the In₀.₅Ga₀.₅As/InP(001) heterojunction with an interfacial F interstitial (impurity sheet density 1.43×10¹⁴ cm⁻²) was studied in HSE06, where its interstitial energy in the InP interior with respect to the main interface site equals 0.20 eV, its energy change on moving from the main interface site to an interstitial site in the interface equals 0.00 eV and its interstitial energy in the In₀.₅Ga₀.₅As interior with respect to the main interface site equals 0.17 eV.